Computed values

compound; system; functional; smallest-magnitude principal value of the ¹³C hyperfine tensor [MHz]; intermediate-magnitude principal value of the ¹³C hyperfine tensor [MHz]; largest-magnitude principal value of the ¹³C hyperfine tensor [MHz]; core-polarization correction to the ¹³C Fermi-contact hyperfine coupling [MHz]
4H-SiC; pair made of a substitutional phosphorus impurity at the silicon site and a substitutional chlorine impurity at the carbon site (P_Si–Cl_C), 4H polytype, charge +1, spin 1/2, on the hexagonal site of C and the hexagonal site of Si, about Cs symmetry, nucleus: C with 4 Si at 1.86 to 1.89 Å, 4.39 Å from the atom with the most spin, mean of 2 alike; hybrid DFT (HSE06); 22.7; 22.8; 26.0; -0.49
diamond (C); indium on a lattice site (In_C), charge 0, spin 1/2, about C3v symmetry, nucleus: C with 4 C at 1.52 to 1.54 Å, 3.66 Å from the atom with the most spin, mean of 3 alike; hybrid DFT (HSE06); 4.94; 5.06; 10.0; -1.35